Relaxed structures from a DFT study of these cases:
- the reaction Ti(NH3)* + NH3(g) → Ti(NH3)2* at a top Ti atom (originally bonded to 4 O and 2 F) on fluorinated anatase TiO2(101), with 10.3 F per nm²
- the reaction Ti(NH3)2* + 4 F* → Ti vacancy + TiF4(NH3)2(g) at a top Ti atom (originally bonded to 4 O and 2 F) on fluorinated anatase TiO2(101), with 10.3 F per nm²
- the reaction Ti* + 4 F* → Ti vacancy + TiF4(g) at a top Ti atom (originally bonded to 4 O and 2 F) on fluorinated anatase TiO2(101), with 10.3 F per nm²
- the reaction Ti* + 4 F* + 2 NH3(g) → Ti vacancy + TiF4(NH3)2(g) at a top Ti atom (originally bonded to 4 O and 2 F) on fluorinated anatase TiO2(101), with 10.3 F per nm²
- a top Ti atom (originally bonded to 4 O and 2 F) carrying 1 NH3 on fluorinated anatase TiO2(101), with 10.3 F per nm²
- a top Ti atom (originally bonded to 4 O and 2 F) carrying 2 NH3 on fluorinated anatase TiO2(101), with 10.3 F per nm²

They can include metastable forms and reference structures, such as a clean host or a free molecule. Learned potentials proposed many of the starting structures, and made any amorphous part.

A slab (24 F, 6 H, 2 N, 84 O and 48 Ti atoms), relaxed in r2SCAN+rVV10 with the first 42 atoms held:
164
Lattice="11.3252 0 0 0 10.2475 0 0 0 35" pbc="T T F"
F 3.767 3.546 6.002
F 7.538 3.544 6.002
F 11.314 3.545 6
F 1.879 8.669 6.002
F 5.65 8.667 6.001
F 9.429 8.669 6.001
F 3.764 1.224 7.089
F 7.542 1.224 7.09
F 11.317 1.224 7.089
F 1.877 6.347 7.089
F 5.652 6.347 7.089
F 9.429 6.348 7.089
Ti 3.766 3.128 7.697
Ti 7.542 3.128 7.697
Ti 11.317 3.127 7.695
Ti 1.878 8.25 7.697
Ti 5.652 8.25 7.696
Ti 9.428 8.251 7.696
O 1.878 3.411 7.979
O 5.653 3.412 7.981
O 9.428 3.411 7.98
O 3.765 8.535 7.982
O 7.541 8.535 7.98
O 11.316 8.536 7.98
O 3.765 4.921 8.495
O 7.541 4.921 8.493
O 11.316 4.92 8.493
O 1.878 10.044 8.495
O 5.653 10.044 8.493
O 9.428 10.045 8.494
Ti 3.766 0.142 8.724
Ti 7.541 0.141 8.724
Ti 11.317 0.142 8.724
Ti 1.879 5.265 8.725
Ti 5.654 5.265 8.725
Ti 9.43 5.266 8.725
O 3.767 1.957 9.402
O 7.542 1.957 9.403
O 11.316 1.958 9.403
O 1.879 7.081 9.402
O 5.655 7.081 9.403
O 9.43 7.081 9.403
O 1.877 4.925 10.569
O 5.655 4.924 10.568
O 9.427 4.924 10.568
O 3.765 10.05 10.569
O 7.541 10.053 10.562
O 11.318 10.05 10.569
Ti 3.768 1.68 11.264
Ti 7.541 1.685 11.264
Ti 11.314 1.679 11.264
Ti 1.879 6.8 11.265
Ti 5.655 6.799 11.265
Ti 9.427 6.799 11.265
O 1.878 2.025 11.466
O 5.652 2.032 11.461
O 9.43 2.031 11.462
O 3.765 7.149 11.465
O 7.542 7.147 11.466
O 11.319 7.149 11.466
O 3.764 3.504 12.032
O 7.541 3.506 12.044
O 11.317 3.504 12.031
O 1.879 8.629 12.027
O 5.652 8.628 12.024
O 9.432 8.627 12.025
Ti 1.878 3.853 12.222
Ti 5.651 3.859 12.228
Ti 9.431 3.858 12.228
Ti 3.767 8.979 12.216
Ti 7.542 8.984 12.214
Ti 11.317 8.977 12.217
O 3.768 0.589 12.91
O 7.539 0.603 12.893
O 11.312 0.589 12.91
O 1.88 5.713 12.911
O 5.645 5.711 12.906
O 9.441 5.71 12.906
O 1.877 3.55 14.097
O 5.637 3.559 14.107
O 9.442 3.558 14.106
O 0.004 8.679 14.099
O 3.758 8.678 14.096
O 7.543 8.704 14.07
Ti 3.768 0.292 14.776
Ti 7.539 0.302 14.765
Ti 11.31 0.291 14.774
Ti 1.88 5.406 14.776
Ti 5.662 5.409 14.78
Ti 9.423 5.407 14.78
O 7.543 5.767 14.936
O 1.877 0.646 14.969
O 5.649 0.651 14.976
O 9.43 0.653 14.972
O 3.767 5.755 14.983
O 11.319 5.753 14.985
O 7.539 2.13 15.53
O 5.648 7.249 15.506
O 9.439 7.247 15.505
O 3.767 2.115 15.563
O 11.313 2.115 15.563
O 1.88 7.23 15.565
Ti 1.876 2.456 15.749
Ti 3.774 7.579 15.73
Ti 7.545 7.589 15.724
Ti 11.313 7.577 15.734
Ti 5.656 2.469 15.765
Ti 9.424 2.467 15.766
O 1.883 4.338 16.427
O 3.746 9.456 16.43
O 7.541 9.499 16.402
O 11.319 9.458 16.433
O 5.706 4.364 16.454
O 9.385 4.361 16.454
O 7.548 7.331 17.527
O 1.877 2.188 17.616
O 5.677 2.198 17.624
O 9.399 2.193 17.622
O 3.823 7.292 17.618
O 11.271 7.292 17.621
Ti 7.535 9.049 18.204
Ti 1.886 4.052 18.258
Ti 5.725 4.056 18.293
Ti 9.368 4.052 18.292
Ti 3.776 9.163 18.262
Ti 11.301 9.157 18.259
O 3.789 4.409 18.462
O 11.304 4.403 18.465
O 1.874 9.459 18.529
O 5.663 9.5 18.467
O 9.405 9.475 18.498
O 7.546 4.33 18.619
O 3.761 0.729 19.016
O 11.31 0.726 19.008
O 1.885 5.883 18.993
O 7.538 0.756 19.065
O 5.708 5.81 19.248
O 9.385 5.819 19.23
Ti 1.87 1.027 19.287
Ti 5.679 1.025 19.298
Ti 9.39 1.02 19.302
Ti 11.302 6.138 19.264
Ti 3.785 6.152 19.253
F 5.577 2.914 19.923
F 9.519 2.906 19.919
F 1.885 2.958 19.892
F 7.465 7.998 19.882
F 3.841 8.066 19.913
F 11.239 8.061 19.923
Ti 7.546 5.958 20.047
F 5.64 0.549 21.002
F 9.438 0.549 21.006
F 1.866 0.658 21.005
F 0.119 5.747 21.004
F 3.644 5.766 21.005
F 7.63 4.597 21.171
H 9.466 7.613 21.167
H 5.289 6.203 21.627
N 8.946 6.846 21.586
N 6.204 6.647 21.715
H 6.052 7.652 21.69
H 9.633 6.148 21.86
H 8.52 7.22 22.426
H 6.565 6.387 22.624

A slab (24 F, 6 H, 2 N, 84 O and 48 Ti atoms), relaxed in r2SCAN+rVV10 with the first 42 atoms held:
164
Lattice="11.3252 0 0 0 10.2475 0 0 0 35" pbc="T T F"
F 3.767 3.546 6.002
F 7.538 3.544 6.002
F 11.314 3.545 6
F 1.879 8.669 6.002
F 5.65 8.667 6.001
F 9.429 8.669 6.001
F 3.764 1.224 7.089
F 7.542 1.224 7.09
F 11.317 1.224 7.089
F 1.877 6.347 7.089
F 5.652 6.347 7.089
F 9.429 6.348 7.089
Ti 3.766 3.128 7.697
Ti 7.542 3.128 7.697
Ti 11.317 3.127 7.695
Ti 1.878 8.25 7.697
Ti 5.652 8.25 7.696
Ti 9.428 8.251 7.696
O 1.878 3.411 7.979
O 5.653 3.412 7.981
O 9.428 3.411 7.98
O 3.765 8.535 7.982
O 7.541 8.535 7.98
O 11.316 8.536 7.98
O 3.765 4.921 8.495
O 7.541 4.921 8.493
O 11.316 4.92 8.493
O 1.878 10.044 8.495
O 5.653 10.044 8.493
O 9.428 10.045 8.494
Ti 3.766 0.142 8.724
Ti 7.541 0.141 8.724
Ti 11.317 0.142 8.724
Ti 1.879 5.265 8.725
Ti 5.654 5.265 8.725
Ti 9.43 5.266 8.725
O 3.767 1.957 9.402
O 7.542 1.957 9.403
O 11.316 1.958 9.403
O 1.879 7.081 9.402
O 5.655 7.081 9.403
O 9.43 7.081 9.403
O 1.879 4.925 10.569
O 5.656 4.923 10.569
O 9.427 4.923 10.567
O 3.764 10.051 10.57
O 7.54 10.053 10.563
O 11.317 10.051 10.569
Ti 3.767 1.678 11.264
Ti 7.542 1.686 11.266
Ti 11.317 1.677 11.263
Ti 1.877 6.799 11.265
Ti 5.654 6.801 11.264
Ti 9.429 6.801 11.264
O 1.88 2.024 11.466
O 5.652 2.033 11.461
O 9.431 2.031 11.461
O 3.764 7.15 11.464
O 7.541 7.146 11.467
O 11.317 7.149 11.465
O 3.765 3.504 12.032
O 7.542 3.506 12.048
O 11.319 3.504 12.031
O 1.878 8.628 12.027
O 5.65 8.627 12.024
O 9.43 8.628 12.024
Ti 1.879 3.854 12.225
Ti 5.651 3.857 12.226
Ti 9.434 3.856 12.226
Ti 3.765 8.978 12.219
Ti 7.541 8.985 12.209
Ti 11.316 8.979 12.223
O 3.774 0.59 12.913
O 7.542 0.605 12.893
O 11.316 0.589 12.911
O 1.877 5.711 12.913
O 5.636 5.71 12.903
O 9.441 5.71 12.902
O 1.883 3.548 14.098
O 5.637 3.56 14.111
O 9.451 3.559 14.106
O 3.753 8.679 14.098
O 7.537 8.708 14.067
O 11.324 8.68 14.097
Ti 3.77 0.29 14.778
Ti 7.544 0.297 14.765
Ti 11.317 0.288 14.777
Ti 1.874 5.402 14.78
Ti 5.659 5.414 14.773
Ti 9.42 5.414 14.771
O 7.539 5.775 14.914
O 1.883 0.644 14.973
O 5.654 0.654 14.981
O 9.434 0.652 14.972
O 3.764 5.742 14.996
O 11.312 5.748 14.989
O 7.545 2.129 15.529
O 9.435 7.248 15.506
O 5.64 7.25 15.495
O 3.772 2.116 15.572
O 11.316 2.115 15.561
O 1.878 7.23 15.553
Ti 3.767 7.571 15.735
Ti 7.538 7.588 15.716
Ti 11.309 7.574 15.747
Ti 1.88 2.458 15.757
Ti 5.663 2.467 15.761
Ti 9.428 2.464 15.761
O 1.859 4.337 16.43
O 9.338 4.365 16.448
O 0.002 9.459 16.433
O 3.765 9.451 16.433
O 7.553 9.495 16.405
O 5.742 4.378 16.459
O 7.517 7.319 17.512
O 1.874 2.186 17.618
O 5.695 2.208 17.624
O 9.416 2.199 17.624
O 3.803 7.281 17.62
O 11.281 7.293 17.615
Ti 7.551 9.03 18.206
Ti 1.857 4.063 18.268
Ti 5.705 4.091 18.284
Ti 9.38 4.076 18.275
Ti 3.77 9.14 18.259
Ti 11.314 9.133 18.26
O 3.774 4.414 18.438
O 11.286 4.387 18.484
O 1.883 9.453 18.523
O 5.674 9.455 18.5
O 9.423 9.467 18.495
O 7.536 4.313 18.766
O 3.772 0.713 18.992
O 7.545 0.749 19.022
O 11.321 0.719 19.021
O 1.862 5.868 19.026
O 9.382 5.84 19.117
Ti 5.685 1.003 19.247
O 5.679 5.808 19.241
Ti 1.881 1.026 19.279
Ti 9.409 1.011 19.27
Ti 3.763 6.135 19.281
Ti 11.258 6.148 19.343
F 5.461 2.912 19.905
F 9.48 2.934 19.933
F 1.894 2.956 19.891
F 7.581 7.95 19.871
F 3.827 8.048 19.928
F 11.298 8.044 19.924
Ti 7.562 5.952 20.057
F 5.692 0.628 20.983
F 9.397 0.644 20.997
F 1.908 0.662 20.997
F 0.052 5.689 21.03
F 3.669 5.713 21.023
H 8.049 3.622 21.198
H 6.415 3.721 21.293
H 5.783 7.671 21.252
N 7.274 4.255 21.403
F 8.677 6.278 21.445
N 6.186 6.817 21.628
H 5.402 6.247 21.936
H 7.385 4.561 22.362
H 6.768 7.08 22.416

A slab (24 F, 6 H, 2 N, 84 O and 48 Ti atoms), relaxed in r2SCAN+rVV10 with the first 42 atoms held:
164
Lattice="11.3252 0 0 0 10.2475 0 0 0 35" pbc="T T F"
F 3.767 3.546 6.002
F 7.538 3.544 6.002
F 11.314 3.545 6
F 1.879 8.669 6.002
F 5.65 8.667 6.001
F 9.429 8.669 6.001
F 3.764 1.224 7.089
F 7.542 1.224 7.09
F 11.317 1.224 7.089
F 1.877 6.347 7.089
F 5.652 6.347 7.089
F 9.429 6.348 7.089
Ti 3.766 3.128 7.697
Ti 7.542 3.128 7.697
Ti 11.317 3.127 7.695
Ti 1.878 8.25 7.697
Ti 5.652 8.25 7.696
Ti 9.428 8.251 7.696
O 1.878 3.411 7.979
O 5.653 3.412 7.981
O 9.428 3.411 7.98
O 3.765 8.535 7.982
O 7.541 8.535 7.98
O 11.316 8.536 7.98
O 3.765 4.921 8.495
O 7.541 4.921 8.493
O 11.316 4.92 8.493
O 1.878 10.044 8.495
O 5.653 10.044 8.493
O 9.428 10.045 8.494
Ti 3.766 0.142 8.724
Ti 7.541 0.141 8.724
Ti 11.317 0.142 8.724
Ti 1.879 5.265 8.725
Ti 5.654 5.265 8.725
Ti 9.43 5.266 8.725
O 3.767 1.957 9.402
O 7.542 1.957 9.403
O 11.316 1.958 9.403
O 1.879 7.081 9.402
O 5.655 7.081 9.403
O 9.43 7.081 9.403
O 1.871 4.927 10.567
O 5.647 4.925 10.567
O 9.421 4.927 10.569
O 3.771 10.05 10.567
O 7.549 10.05 10.568
O 11.323 10.049 10.57
Ti 3.758 1.68 11.265
Ti 7.535 1.674 11.261
Ti 11.307 1.677 11.265
Ti 1.883 6.807 11.265
Ti 5.66 6.808 11.262
Ti 9.441 6.799 11.26
O 1.87 2.026 11.464
O 5.647 2.029 11.465
O 9.418 2.025 11.466
O 7.553 7.15 11.463
O 0 7.157 11.465
O 3.773 7.154 11.463
O 3.757 3.505 12.031
O 7.533 3.503 12.037
O 11.307 3.504 12.025
O 1.886 8.63 12.039
O 5.663 8.629 12.026
O 9.44 8.628 12.037
Ti 9.418 3.848 12.237
Ti 1.866 3.856 12.216
Ti 5.646 3.856 12.219
Ti 3.776 8.982 12.22
Ti 7.554 8.97 12.228
Ti 11.323 8.988 12.233
O 3.747 0.593 12.903
O 7.517 0.584 12.907
O 11.283 0.596 12.909
O 1.897 5.716 12.901
O 5.681 5.722 12.899
O 9.461 5.713 12.906
O 1.839 3.563 14.091
O 5.623 3.574 14.096
O 9.414 3.559 14.105
O 0.016 8.699 14.11
O 3.803 8.688 14.095
O 7.564 8.671 14.097
Ti 3.739 0.306 14.776
Ti 7.517 0.285 14.765
Ti 11.282 0.309 14.789
Ti 1.901 5.436 14.771
Ti 5.679 5.443 14.762
Ti 9.466 5.415 14.763
O 3.797 5.802 14.95
O 5.628 0.649 14.98
O 1.846 0.678 14.952
O 9.395 0.657 14.98
O 0.02 5.779 14.988
O 7.575 5.784 14.956
O 7.511 2.123 15.526
O 9.463 7.247 15.548
O 1.9 7.253 15.549
O 3.746 2.125 15.552
O 11.281 2.127 15.593
O 5.684 7.248 15.58
Ti 1.846 2.484 15.733
Ti 5.63 2.475 15.736
Ti 3.796 7.61 15.744
Ti 9.379 2.458 15.805
Ti 0.02 7.617 15.769
Ti 7.589 7.571 15.775
O 1.995 4.368 16.401
O 5.742 4.38 16.414
O 9.467 4.352 16.427
O 7.492 9.449 16.414
O 3.657 9.49 16.408
O 11.235 9.504 16.438
O 1.841 2.247 17.617
O 5.646 2.245 17.605
O 0.035 7.365 17.626
O 3.797 7.361 17.619
O 9.288 2.224 17.664
O 7.651 7.288 17.654
Ti 1.97 4.074 18.239
Ti 5.762 4.103 18.234
Ti 9.514 4.057 18.247
Ti 7.456 9.2 18.242
O 0.109 4.551 18.325
Ti 3.662 9.237 18.259
Ti 11.141 9.285 18.299
O 5.542 9.619 18.379
O 3.85 4.456 18.468
O 1.796 9.574 18.513
O 7.646 4.393 18.607
O 9.311 9.426 18.572
O 7.463 0.719 18.969
O 3.682 0.816 19.049
O 11.202 0.801 19.038
O 5.762 5.913 18.986
O 9.495 5.886 19.034
O 1.993 5.921 19.124
Ti 0.171 6.236 19.222
Ti 1.731 1.087 19.313
Ti 5.539 1.088 19.276
Ti 3.925 6.233 19.27
Ti 7.735 6.279 19.398
Ti 9.191 1.222 19.629
F 10.083 3.029 19.817
F 7.015 8.103 19.847
F 1.879 3.025 19.891
F 5.611 3.008 19.896
F 3.759 8.139 19.895
F 11.296 8.134 19.912
F 8.138 2.195 20.754
H 9.314 8.031 20.802
F 9.553 0.135 20.99
F 5.614 0.636 20.976
F 1.761 0.716 21.029
H 7.19 4.093 20.998
F 4.071 5.842 21.012
F 11.299 5.803 20.959
N 8.828 7.198 21.139
N 7.103 5.091 21.204
H 6.113 5.266 21.382
H 9.552 6.601 21.536
H 8.198 7.524 21.864
H 7.598 5.24 22.076

A molecule (4 F, 6 H, 2 N and 1 Ti atoms), relaxed in r2SCAN+rVV10:
13
pbc="F F F"
Ti 0.498 -0.236 0.866
F 1.174 0.871 2.088
F 0.89 -1.851 1.509
F 1.821 -0.109 -0.379
F -1.251 -0.16 1.368
N -0.151 1.682 -0.216
H -1.152 1.78 -0.329
H 0.307 1.826 -1.108
H 0.158 2.42 0.408
N -0.471 -1.386 -0.869
H -0.017 -1.246 -1.762
H -1.467 -1.233 -0.966
H -0.338 -2.358 -0.608
